Simulation summary

compound & symmetry & case & method & average lateral strain [%] \\
\hline
CSi₃ & P3m1 & uniaxially strained by -0.5% along [0001] & PBE & 0.143 \\
Li₈GeO₆ & P6₃cm & uniaxially strained by +0.5% along [1-100] & PBEsol & -0.120 \\
Cs₂LiInCl₆ & P4/mmm & uniaxially strained by +3.6% along [110] & PBEsol & -1.076 \\
Mn₃CoSi₄ & R3 & uniaxially strained by -3% along [0001] & PBE & 0.731 \\
Sr₂NbTiO₆ & P4/mmm & uniaxially strained by -1% along [001] & PBE & 0.212 \\
ordered In₀.₂₅Ga₀.₇₅Se & P3m1 & uniaxially strained by +1.2% along [11-20] & PBE+D3(BJ) & -0.301 \\
HfZrN2 & P4/mmm & -1% uniaxial strain along [110] & PBE & 0.177 \\
YMn₆Sn₆ & P6/mmm & uniaxially strained by +2.4% along [0001] & PBE & -0.331 \\